Computed values

Formula & Space group & System & Method & Remark & Result \\
\hline
NaHgVO4 & #74 & compare: mixture & GGA-PBEsol & - & V_PBEsol 13.44 Å³ per atom; E_f (PBEsol) -1.720 eV per atom \\
Sr3LaH9 & #156 & - & r²SCAN & - & formation energy per atom -0.66 eV per atom \\
Ba2TiO4 & #42 & - & r²SCAN & - & shear modulus of elasticity 47 GPa; E-modulus 122 GPa \\
PdAg15 & P-6m2 & - & r2SCAN+rVV10 & - & formation energy per atom -0.01 eV per atom \\
TiMoN2 & Pmm2 & - & OFR2 & - & ρ 7.35 g cm⁻³; electronic density of states at the Fermi level N(EF) 0.04 per eV per atom \\
Ta2Fe3GaAs & #160 & - & r²SCAN & - & ion-clamped dielectric constant (r²SCAN) 28.67 \\
BaPdSi(110) slab & #198 & - & GGA-PBEsol & - & surface formation energy 0.94 J/m² \\
L12 Pt3Sn & Pm-3m & - & GGA-PBEsol & - & magnetic moment 0.00 μB per atom \\
CoNi3Si4 & #11 & - & r²SCAN & - & formation energy per atom -0.47 eV per atom \\
Rb2Si4O9 & P63/m & (11-22) surface & r²SCAN & perhaps lowered by a distortion & surface formation energy 1.39 J/m² \\
In2SiF6 & Fm-3m & - & derived from HSE06, and from the study of self-trapping (r2SCAN+rVV10, with the carrier's self-interaction removed), with any spin-orbit correction & - & computed separation of the self-trapped hole level from the CBM (any SOC correction included in the gap) 0.70 eV \\
NiMn7O16 & #10 & - & r²SCAN & - & ρ 5.33 g cm⁻³; E_compound − E_competing phases 22 meV per atom; cohesive energy Ec 4.88 eV per atom \\